compound & space group & system & method & remark & number of unpaired electrons (q = +1) & number of unpaired electrons (q = 0) & number of unpaired electrons (q = -1) & Cu local moment for q = 0 (PAW sphere) [μB] \\
\hline
h-BN & P63/mmc & interstitial Cu & r²SCAN+rVV10 & the spin is unsure; a lower state may be missing & 0.0 & 1 & 0.0 & 0.25 \\